DFT results

With DFT-HSE06, we obtain for YCd₄SbO₄ [P4/mmm] (under 5 GPa) a calculated energy band gap of 0.93 eV.
Measurements on Hf0.5Zr0.5O2 (alloy, Pca21) find a static permittivity of 33.66 (at 100 kHz, 12 nm ALD ferroelectric film between TiN electrodes, annealed at 500 °C, from butterfly-shaped voltage sweep, capacitance-voltage). With DFT-PBEsol, we obtain for ordered Hf₀.₅Zr₀.₅O₂ [P4̄m2] (uniaxial [001] strain of +2.4%) an ε(0) of 72.0.
With MACE-MPA-0 (machine-learned potential), we obtain for Sr2RuSnO6 [I4/m] (+0.75% uniaxial strain along [110]) (remark: not the ground state) an average volume per atom of 13.3 Å^3/atom.
With MACE-MPA-0+D3(BJ) (machine-learned potential), we obtain for YPaO₄ [I4₁/amd] ((001)-plane biaxial strain: +3%) an average volume per atom of 13.5 Å^3/atom.